reaction Rh(cod)(Cp)* → Rh(Cp)* + cod* on Rh(211) precovered with 7.3 CO per nm², 1.78 nm² cell, cod: 1,5-cyclooctadiene by optB88-vdW//rev-vdW-DF2 (remark: the same calculation in rev-vdW-DF2 missed its lab check on clean surfaces' barriers; the barrier may be far too high, as the path may not begin at the reactant's lowest pose; DFT didn't follow the whole path; the clean surface's value is doubtful) → ETS(covered) − ETS(clean), both relative to the gas phase 1.82 eV
splitting of an adsorbed H2 molecule into 2 H adatoms on Cl-precovered Ru(0001), Cl coverage 6.9 nm⁻², A = 1.02 nm² by rev-vdW-DF2 (remark: this method missed its lab check on clean surfaces' barriers; it binds differently on the clean surface) → ETS(covered) − ETS(clean), both relative to the gas phase 0.53 eV
elementary step CH3OH* → CH2OH* + H* on the Ir(111) surface precovered by 2.5 Me-amd nm⁻², 1.61 nm² cell, Me-amd: N,N'-dimethylacetamidinate by RPBE//rev-vdW-DF2 (remark: it binds differently on the clean surface; the clean surface's cell may differ in width) → ETS(covered) − ETS(clean), both relative to the gas phase 0.45 eV
reaction HCOOH* + Br* → HCOO* + HBr* on Mo(321) precovered with 6.3 Br per nm², A = 1.11 nm² by RPBE//rev-vdW-DF2 (remark: the layer rearranges into a higher form than its reference, and a lower one may exist; it binds differently on the clean surface) → ETS(covered) − ETS(clean), both relative to the gas phase 2.73 eV
reaction Ni(CH2CHCH2)(Cp)* → Ni(CH2CHCH)(Cp)* + H* on Ni/Si-terminated NiSi(111) precovered with 5.2 Cl per nm², A = 1.16 nm² by RPBE//rev-vdW-DF2 (remark: the layer rearranges into a higher form than its reference, and a lower one may exist; the search may have missed a lower arrangement of the layer; the barrier may be too low, as DFT didn't follow the whole path; it binds differently on the clean surface) → ETS(covered) − ETS(clean), both relative to the gas phase 0.86 eV
reaction SiH3Cl* → SiH3* + Cl* on Si-terminated tetragonal MoSi2(112) precovered with 9.7 CO per nm², A = 1.24 nm² by r2SCAN+rVV10//rev-vdW-DF2 (remark: the same calculation in rev-vdW-DF2 missed its lab check on clean surfaces' barriers; the layer has a lower arrangement that the search missed; the surface itself rearranges; counts from the reactant's rearranged layer; the top may be too high, as its layer is in a higher form than the reactant's; may include a further rebuilding of the surface; only an estimate, as no saddle converged; it binds differently on the clean surface) → ETS(covered) − ETS(clean), both relative to the gas phase 1.60 eV
reaction Al(CH3)3* → Al(CH3)2* + CH3* on the Al/Sc termination of Al3Sc(111) precovered by CH3 at 8.6 per nm², A = 1.16 nm² by optB88-vdW//rev-vdW-DF2 (remark: the same calculation in rev-vdW-DF2 missed its lab check on clean surfaces' barriers; the barrier may be too high, as the path starts above the reactants' lowest state; it binds differently on the clean surface) → ETS(covered) − ETS(clean), both relative to the gas phase 2.22 eV
SiH2I2* → SiH2I* + I* over Si-terminated NiSi2(111) in the presence of 5.2 CH2CHCH2 per nm², A = 1.15 nm² by r2SCAN+rVV10//rev-vdW-DF2 (remark: the same calculation in rev-vdW-DF2 missed its lab check on clean surfaces' barriers; the layer has a lower arrangement that the search missed; the barrier may be too high, as the path starts above the reactants' lowest state; the surface itself rearranges; the layer rearranges into a higher form than its reference, and a lower one may exist; the search may have missed a lower arrangement of the layer; only an estimate, as no saddle converged; it binds differently on the clean surface) → ETS(covered) − ETS(clean), both relative to the gas phase 1.46 eV